Within DFT (PBE), K substituting for Ba in Ba2SrSi6 in P-1 (1 in 8) is found to have a density of states within about 0.4 eV of the Fermi energy of 0.312 states/eV per atom.
Within DFT (PBEsol), disilicon carbide in #20 is found to have a density of states within about 0.4 eV of the Fermi energy of 0.066 states/eV per atom.
Within DFT-LDA, a substitutional Mg dopant (Mg_In) (site 1 of 4) in indium metal in #217 (substituted fraction x = 1/29) (remark: doubtful) is found to have a density of states within about 0.4 eV of the Fermi energy of 0.445 states/eV per atom.
Within PBE+D3(BJ), a neutral S-site vacancy (v_S) (next to 3 Sc) in S2ScSe2V in #156 (supercell of 24 atoms) is found to have a density of states within about 0.4 eV of the Fermi energy of 0.443 states/eV per atom, a spin polarisation in the vicinity of the Fermi level of -11.87 %, a total spin magnetic moment of the cell of 3.356 Bohr magnetons and a largest single-site spin moment (m_max) of 0.764 Bohr magnetons.
Within DFT (PBE), a neutral Cu-site vacancy (V_Cu) in CuTi in #187 (supercell of 36 atoms) is found to have a density of states within about 0.4 eV of the Fermi energy of 1.026 states/eV per atom.
Within DFT (r2SCAN), HfTiN2 in P-3m1 is found to have a density of states within about 0.4 eV of the Fermi energy of 0.363 states/eV per atom.
Within DFT (PBEsol), Ru substituting for Fe (next to 8 Fe) in Fe9Co7 in Pm-3m (5.56% Ru) is found to have a density of states within about 0.4 eV of the Fermi energy of 0.764 states/eV per atom, a spin polarisation in the vicinity of the Fermi level of -42.45 %, a total spin magnetic moment of the cell of 70.98 Bohr magnetons and a largest single-site spin moment (m_max) of 2.709 Bohr magnetons.
Within DFT (PBEsol), LiAg3Pd2H4 in Amm2 is found to have a density of states within about 0.4 eV of the Fermi energy of 0.152 states/eV per atom.
Within rev-vdW-DF2, a neutral Si-on-Sn antisite (next to 3 Ge and 1 Si) in Sn2GeSi in P3m1 (32-atom cell) is found to have a density of states within about 0.4 eV of the Fermi energy of 0.158 states/eV per atom.
Within PBE+D3(BJ), B substituting for Sn (B_Sn) in ordered Sn0.375Si0.125Ge0.5 in #215 (substituted fraction x = 1/12) (remark: doubtful) is found to have a density of states within about 0.4 eV of the Fermi energy of 0.124 states/eV per atom.
Within DFT-LDA, Bi substituting for Mo (Bi_Mo) in MoSe4Ti in #187 (substituted fraction x = 1/4) is found to have a density of states within about 0.4 eV of the Fermi energy of 0.560 states/eV per atom.
Within DFT-LDA, a neutral Cd-site vacancy (V_Cd) in ordered Cd0.5Zn0.5O in #123 (supercell of 32 atoms) (remark: doubtful) is found to have a density of states within about 0.4 eV of the Fermi energy of 0.262 states/eV per atom.
Within DFT (PBE), Co substituting for Ni (Co_Ni) (next to 6 Ni and 6 Ru) in FeNi4Ru3 in #166 (25% Co-doped) is found to have a density of states within about 0.4 eV of the Fermi energy of 1.365 states/eV per atom, a spin polarisation in the vicinity of the Fermi level of -15.53 %, a total spin magnetic moment of the cell of 5.845 Bohr magnetons and a largest single-site spin moment (m_max) of 2.648 Bohr magnetons.
Within DFT (PBEsol), S substituting for N (S_N) in delta-hafnium mononitride (substituted fraction x = 1/16) is found to have a density of states within about 0.4 eV of the Fermi energy of 0.296 states/eV per atom.
Within revPBE, Pd substituting for Li (Pd_Li) in L12 Au3Li (25% Pd-doped) is found to have a density of states within about 0.4 eV of the Fermi energy of 0.288 states/eV per atom.
Within DFT (PBEsol), AlCoInNi in #139 is found to have a density of states within about 0.4 eV of the Fermi energy of 0.545 states/eV per atom, a spin polarisation in the vicinity of the Fermi level of 0.03 %, a largest single-site spin moment (m_max) of 0.623 Bohr magnetons and a mixing energy relative to CoNiIn2 and CoNiAl2 in the P4/mmm structure of 80.19 meV atom⁻¹.
Pb substituting for Ge (Pb_Ge) (next to 4 Pd and 5 Pt) in GePdPt in #8 (substituted fraction x = 1/9) was studied in optB88-vdW, where its density of states within about 0.4 eV of the Fermi energy equals 0.254 states/eV per atom.
N substituting for C (N_C) in rock-salt tantalum monocarbide in #225 (substituted fraction x = 1/16) was studied in DFT (PBEsol), where its density of states within about 0.4 eV of the Fermi energy equals 0.295 states/eV per atom.
NbS3SeW in #25 was studied in vdW-DF-cx, where its density of states within about 0.4 eV of the Fermi energy equals 0.416 states/eV per atom.
CdSn5O6 in Pm was studied in PBE+D3(BJ), where its density of states within about 0.4 eV of the Fermi energy equals 0.100 states/eV per atom.
Within DFT (PBEsol), Bi substituting for Nb (next to 6 N) in TaNb2CN2 in P3m1 (1 in 8) is found to have a density of states within about 0.4 eV of the Fermi energy of 0.401 states/eV per atom.
Within DFT (PBEsol), Ga substituting for Ge (Ga_Ge) in A15 GeMo3 in #223 (25% Ga-doped) is found to have a density of states within about 0.4 eV of the Fermi energy of 0.496 states/eV per atom.
Within DFT (r2SCAN), CHfNNb in #160 is found to have a density of states within about 0.4 eV of the Fermi energy of 0.309 states/eV per atom.
Cu substituting for Li in AuLiGa in F-43m (25% Cu) was studied in PBE+D4, where its density of states within about 0.4 eV of the Fermi energy equals 0.410 states/eV per atom.
Within DFT (PBE), Ga substituting for Si (Ga_Si) (next to 4 C) in CGeSi2 in #156 (25% Ga-doped) is found to have a density of states within about 0.4 eV of the Fermi energy of 0.139 states/eV per atom.
As substituting for Si (site 2 of 4) in Zr2TiPtSi4 in Pm (under -2% of biaxial strain in the (001) plane (on the ordered crystal's own axes), 25% As) was studied in DFT (PBEsol) (remark: doubtful: the average over energy may be far from the value at the Fermi level itself, and can even change the other way), where its density of states within about 0.4 eV of the Fermi energy equals 0.519 states/eV per atom.
Sn substituting for Sb (site 2 of 3) in In6PSb5 in P-3m1 (6.67% Sn) was studied in DFT (PBE) (remark: doubtful: the k-mesh, or the interpolation on it, may be too coarse), where its density of states within about 0.4 eV of the Fermi energy equals 0.544 states/eV per atom.
Pt3Se8V in #164 was studied in PW91, where its density of states within about 0.4 eV of the Fermi energy equals 0.391 states/eV per atom and its spin polarisation in the vicinity of the Fermi level equals 41.35 %.
Within PBE+D3(BJ), Zn substituting for Au (Zn_Au) in pyrite-type gold diantimonide (12.5% Zn-doped) is found to have a density of states within about 0.4 eV of the Fermi energy of 0.406 states/eV per atom.
Within MS2, Ga substituting for Si (Ga_Si) (site 3 of 3) in C3Ge2Si5 in #44 (10% Ga-doped) (remark: doubtful) is found to have a density of states within about 0.4 eV of the Fermi energy of 0.108 states/eV per atom.
Within DFT (r2SCAN), a neutral Zr-on-Nb antisite in Zr2NbMoC4 in C2/m (32-atom cell) is found to have a density of states within about 0.4 eV of the Fermi energy of 0.343 states/eV per atom.
Within DFT (PBE), Ga substituting for Si (next to 3 Si and 1 Sn) in SiSn in R3m (25% Ga) is found to have a density of states within about 0.4 eV of the Fermi energy of 0.245 states/eV per atom.